Computed values

compound, space group, system, method, remark, calculated band gap [eV]
CoSc2O, R-3m, "uniaxial strain ∥ [0001]: -3%, transverse dimensions constant", HSE06 hybrid DFT, -, 0.00
ordered Co3Al0.5Ga0.5, P4/mmm, +1.5% (110) biaxial strain, PBEsol+DMFT, -, 0.00
LiLa2FeO6, R-3, -1.5% uniaxial strain parallel to [0001], r2SCAN meta-GGA, not the ground state, 1.15
AuSbAs, P213, at 2 GPa, HSE06 hybrid DFT, -, 0.00